Calculated properties

Formula; Case; Method; Remark; ¹⁷O quadrupolar coupling constant C_Q [MHz]
amorphous InGaZnO4 with a low mass density of 4.75 g cm⁻³; O atom (bonded to 3 In at 2.06 to 2.10 Å), quenched, defect-free, sample ID 1; LAK on r2SCAN geometries; "such values missed their lab check; a learned potential made the glass"; 3.52